PF<sub>3</sub>·H<sub>2</sub>O in P2<sub>1</sub> / r²SCAN+rVV10 / magnetization M 0.00 μ_B/atom
sodium lithium aluminum telluride NaLiAl<sub>2</sub>Te<sub>4</sub> in Pc / HSE / computed VBM–CBM gap 3.23 eV